DFT results

trigonal Hf2TiCrN4 (P-3m1) (superlattice with 1/1 periodicity) was studied in LDA (remark: doubtful: it includes the strain energy of another functional's geometry), where its formation energy per atom equals -1.44 eV/atom.